{"compound": "Hg2PF", "space_group": "R3m", "system": "at 3 GPa", "method": "PBE", "electronic density of states near the Fermi level (within about 0.2 eV) [states/eV per atom]": 0.187}
{"compound": "TiCoGe₂", "space_group": "Pmn2₁", "method": "SCAN", "electronic density of states near the Fermi level (within about 0.2 eV) [states/eV per atom]": 0.570}
{"compound": "K₂WBr₃I₃", "space_group": "R3m", "method": "rSCAN", "electronic density of states near the Fermi level (within about 0.2 eV) [states/eV per atom]": 1.039}
{"compound": "TaNbCN", "space_group": "R3m", "method": "PBEsol", "electronic density of states near the Fermi level (within about 0.2 eV) [states/eV per atom]": 0.292, "average electron speed at the Fermi level [10⁵ m/s]": 7.724}
{"compound": "Ti3Co3GeSi2", "space_group": "P-62m", "system": "at 12 GPa", "method": "r2SCAN", "electronic density of states near the Fermi level (within about 0.2 eV) [states/eV per atom]": 0.634}
{"compound": "RuNiCuAl", "space_group": "P4mm", "method": "LAK", "electronic density of states near the Fermi level (within about 0.2 eV) [states/eV per atom]": 0.934}
{"compound": "VNbO₄", "space_group": "Cmmm", "system": "-0.5% biaxial strain in the (001) plane", "method": "PBEsol", "electronic density of states near the Fermi level (within about 0.2 eV) [states/eV per atom]": 0.576, "spin polarization near the Fermi level [%]": 84.25, "largest local magnetic moment (spin contribution) [Bohr magnetons]": 1.495, "strain energy per atom [meV atom⁻¹]": 0.740, "⟨σ∥⟩ (tension positive) [GPa]": -1.881}
{"compound": "ordered Hf₀.₂₅Zr₀.₂₅Ti₀.₅Si", "space_group": "Pm", "method": "vdW-DF2", "electronic density of states near the Fermi level (within about 0.2 eV) [states/eV per atom]": 0.285}
{"compound": "ZrTi₂NiSi₄", "space_group": "Pm", "method": "PBEsol", "electronic density of states near the Fermi level (within about 0.2 eV) [states/eV per atom]": 0.574}
{"compound": "ordered NbS₁.₅Se₀.₅", "system": "2D form", "method": "LDA", "electronic density of states near the Fermi level (within about 0.2 eV) [states/eV per atom]": 0.822}
{"compound": "ordered Hf₀.₂₅Zr₀.₇₅N", "space_group": "Pm-3m", "method": "LDA", "electronic density of states near the Fermi level (within about 0.2 eV) [states/eV per atom]": 0.322}
{"compound": "Co2PdPt", "space_group": "P21/m", "system": "on the lattice of Co2PdNi", "method": "optB88-vdW", "electronic density of states near the Fermi level (within about 0.2 eV) [states/eV per atom]": 1.014, "spin polarization near the Fermi level [%]": -54.56, "largest local magnetic moment (spin contribution) [Bohr magnetons]": 1.706}